crystal & case & method & remark & forward activation barrier starting from the adsorbed reactant [eV] & overall activation energy, taken as the largest climb from any state to a later one [eV] \\
\hline
amorphous SiO$_2$ film surface carrying 4.1 fluorine atoms per nm² & etch step (*O)2SiF2 + Cl(g) → (*O)SiClF2 + *O• (Cl• breaking the Si-O back bond, from the Si side; once the site has reacted with 1 HF), four-coordinate silicon site, initial bond distances 1.56 and 1.57 Å to fluorine, 1.60 and 1.60 Å to oxygen, 1.45 nm² cell & ωB97M-V//r²SCAN+rVV10 with a CCSD(T) cluster correction & this method missed its lab check on barriers; one patch of a glass that a learned potential made; one site of one small amorphous model; semilocal DFT tends to lower or remove radicals' barriers; the surface is metastable, as it has a lower form & 1.81 & 1.81 \\